DFT results

Q: What does PBEsol give for a thin (0001)-oriented layer of MoPt3Pd3 (about 9 Å thick (on the ordered crystal's own axes), with Cu for the outermost Pd)?
A: The work function φ is 5.07 eV.

Task: estimate the PBEsol result for a neutral Au-on-Sn antisite (site 3 of 3) in AuCu6Sn5 (P-6m2) (36-atom cell).
Answer: density of states within about 0.4 eV of the Fermi energy 0.366 states/eV per atom